r²SCAN run on threefold-coordinated Si atom with one dangling bond and three O neighbours, near the interface between SiO2 and Si0.5Ge0.5(001) strained to the Si lattice, 3.6 Å into the amorphous SiO2 from interface 2, total charge 0, reaction: Si-F + H2O → Si-OH + HF (remark: one path at one site in one model; not checked against measurements) finished: energy of the initial state relative to the neutral passivated site alone and H2O in the gas = -0.26 eV, energy of the transition state relative to the neutral passivated site alone and H2O in the gas = 1.02 eV
HSE run on dangling bond on a Ga atom back-bonded to two As and one O, near the interface between Al2O3 and In0.5Ga0.5As(001) terminated by cations, 0.5 Å into the In0.5Ga0.5As from interface 2, the lower cation-terminated (001) face of In0.5Ga0.5As against Al2O3, total charge 0, reaction: Ga-F + H2O → Ga-OH + HF (remark: one path at one site in one model; an end point may not be fully relaxed; the path dips below its start; not checked against measurements) finished: energy of the initial state relative to the neutral passivated site alone and H2O in the gas = 0.40 eV